First-principles data

dehydrated amorphous SiO2 with 1.4 free OH groups per nm² and strained, exposed Si atoms, reaction GeH4 → GeH3* + H* (opening one of the surface's Si-O bonds), at a gas pressure of 10 Pa, in a 1.45 nm² simulation cell / transition-state theory on ωB97M-V//r²SCAN+rVV10 (remark: r2SCAN+rVV10 missed its lab check on sticking probabilities; one patch of a glass that a learned potential made; the product can fall back, so it assumes a further step that takes 1 s; the slab has a lower form) / log10 of the net turnover frequency in s⁻¹ at 150 °C, neglecting competing reactions -3.8 / log10 of the net turnover frequency in s⁻¹ at 250 °C, neglecting competing reactions -3.0 / log10 of the net turnover frequency in s⁻¹ at 350 °C, neglecting competing reactions -4.0 / log10 of the net turnover frequency in s⁻¹ at 450 °C, neglecting competing reactions -5.1